Simulation summary

| Formula | Space group | System | Theory | Remark | Surface energy [J m⁻²] |
|---|---|---|---|---|---|
| KBaAlMoO6 | F-43m | (210) surface | r²SCAN | - | 1.01 |
| Al3VO6 | P2/c | (010) surface | r2SCAN+U | - | 1.89 |
| Ta$_2$RuOs(211) | Fm$\bar{3}$m, No. 225 | - | r2SCAN+rVV10 | - | 2.72 |
| Ga2Al2GeSb2Te | C2 | (11-1) surface | r2SCAN+rVV10 | - | 0.73 |
| sodium thioantimonate(011) | C2, No. 5 | - | LDA | - | 0.31 |
| Sc$_5$ZrN$_4$(102) | P2/m, No. 10 | - | r2SCAN+rVV10 | - | 1.81 |
| LuAP(20$\bar{2}$1) | P6$_3$/mmc, No. 194 | - | r²SCAN | may be polar | 1.31 |
| Co$_2$FeSi(100) | F$\bar{4}$3m, No. 216 | - | r²SCAN | - | 2.34 |
| Sc$_2$ON(10$\bar{1}$7) | R$\bar{3}$m, No. 166 | - | r²SCAN | - | 1.58 |
| Ac$_3$Mg$_3$Ni$_2$Zn(10$\bar{1}$0) | P$\bar{6}$2m, No. 189 | spin-restricted | PBEsol | - | 0.93 |
| Li$_{12}$Ge$_2$S$_5$(0001) | R$\bar{3}$m, No. 166 | - | r²SCAN | - | 0.38 |
| HfNi$_2$Si$_2$(112) | I4/mmm, No. 139 | spin-restricted | r²SCAN | - | 2.08 |
| LiTaO$_2$(131) | Cm, No. 8 | - | r²SCAN | may be polar | 1.02 |
| Cu2GeTe3 | Imm2 | (031) surface | r²SCAN | - | 0.36 |
| RbBaPdTaO$_6$(110) | F$\bar{4}$3m, No. 216 | - | r2SCAN+rVV10 | - | 1.57 |
| La2NiHfO6 | P21/c | (110) surface | r2SCAN+U | - | 1.38 |